r2SCAN gives SrPd8Cu4 [I4/mmm] a R(450 nm) of 51 %, a R(550 nm) of 54 %, a R(633 nm) of 56 % and a R(650 nm) of 57 %.

r2SCAN gives AuBe5-type ZrNi5 a R(450 nm) of 52 %, a R(550 nm) of 58 %, a R(633 nm) of 66 % and a R(650 nm) of 66 %.

r2SCAN gives Ni3ZnN [Pm-3m] a R(450 nm) of 32 %, a R(550 nm) of 39 %, a R(633 nm) of 45 % and a R(650 nm) of 45 %.

r2SCAN gives Hf2TiNbC4 (hafnium titanium niobium carbide) [P2/m] a R(450 nm) of 42 %, a R(550 nm) of 42 %, a R(633 nm) of 39 % and a R(650 nm) of 38 %.